Crystal	Symmetry	Theory	avg. Im ε_inter for λ from 800 to 2500 nm
orthorhombic CoCuRhTa	Pmmm, orthorhombic	r²SCAN	29
orthorhombic SbSe2	Cmcm, orthorhombic	r2SCAN+rVV10	32
rhombohedral AlLaPt4Sc2	R-3m, rhombohedral	r²SCAN	43
hexagonal CGaMoNb	P63mc, hexagonal	r²SCAN	33
orthorhombic InRh5Zr2	Pbam, orthorhombic	r²SCAN	28
hexagonal FePt2	P-62m, hexagonal	r²SCAN	36
tetragonal FeNi9Ta2	P4/mmm, tetragonal	r²SCAN	37
rhombohedral Bi3Ni2	R-3c, rhombohedral	r²SCAN	71
monoclinic AuMgPt	Cm, monoclinic	r²SCAN	24
orthorhombic CaIrPt	Imma, orthorhombic	r²SCAN	49
tetragonal GaLa2Ni4P3	P-4m2, tetragonal	r²SCAN	23
orthorhombic Cu2La2Sn3	Cmcm, orthorhombic	r²SCAN	27
NbNi2Rh	Pmmn	r²SCAN	48
tetragonal Ge3Ir4Y2Zr	P-4m2, tetragonal	r²SCAN	24
tetragonal HfPt6Sb	P4/mmm, tetragonal	r²SCAN	22
monoclinic CuGe3La	P2/m, monoclinic	r²SCAN	40
tetragonal Bi6CaLa	P4/mmm, tetragonal	r2SCAN+rVV10	43
monoclinic AsPd8Sb2	C2/m, monoclinic	r²SCAN	38
Zr3SiC	Cmcm	r²SCAN	20
monoclinic CCoSi2VY2	Cm, monoclinic	r²SCAN	27
tetragonal CCo2IrMg	P4/mmm, tetragonal	r²SCAN	24
orthorhombic Ge2HfZn2	Cmcm, orthorhombic	r²SCAN	44
monoclinic PtSi3Zr	P2/m, monoclinic	r²SCAN	39
trigonal C2Ga2MoTi3	P3m1, trigonal	r²SCAN	32